PBE gives hexagonal SiGe (P$\bar{6}$m2) an atomic volume of 22.1 Å^3/atom.
PBEsol gives tetragonal Pb$_2$TiSnO$_6$ (P4/mmm) (remark: doubtful) a harmonic average of the effective mass of holes over crystal directions of 0.495 m_e.
PBE gives wurtzite MgTe (P63mc) (+2% biaxial strain in the (11-20) plane, other dimensions held) an energy relative to the unstrained structure of 6.301 meV per atom and a mean in-plane stress σ$_∥$ (positive = tensile) of 1.427 GPa.
PBEsol gives orthorhombic KLaHf$_2$O$_6$ (Amm2) a ΔE$_f$ of -3.40 eV/atom.
PET-OMat-S (machine-learned potential) predicts that hexagonal Mg$_5$Co$_9$P$_7$ (P$\bar{6}$) (uniaxial [0001] strain of -1%) has an atomic volume of 12.5 Å^3/atom.
AM05 predicts that monoclinic TaTi$_3$Si$_3$Ge (Pm) has a DOS near E$_F$ (about ±0.2 eV) of 0.599 states/eV per atom.
PBEsol predicts that trigonal Zr$_2$Nb$_4$C$_3$N$_3$ (P3m1) has a calculated band gap of 0.00 eV.
PBEsol gives NbSiCSn (P3m1) a ΔE$_f$ of 0.86 eV/atom.